{"compound": "amorphous ternary oxide containing gallium and zinc in a mole ratio of 1 to 2", "system": "Zn atom (neighbours O at 1.93, 2.00, 2.06 and 2.11 Å; nearest metal Zn at 2.70 Å; 3.72 Å from the defect) at an O vacancy holding one H (charge 0; as H on metal; the missing O was bonded to 1 Ga and 3 Zn; nearest metals Ga at 2.0 Å, Zn at 2.0 Å, Zn at 2.5 Å, Zn at 2.5 Å and Zn at 2.8 Å)", "method": "HSE06 on r²SCAN geometries", "remark": "not checked against measurements; a learned potential made the glass; the isotropic part lacks core polarization; this form is never the stable one in HSE06", "isotropic ⁶⁷Zn hyperfine coupling [MHz]": 10.5, "principal ⁶⁷Zn hyperfine value (smallest in size) [MHz]": 9.5, "principal ⁶⁷Zn hyperfine value (middle in size) [MHz]": 9.8, "principal ⁶⁷Zn hyperfine value (largest in size) [MHz]": 12.2}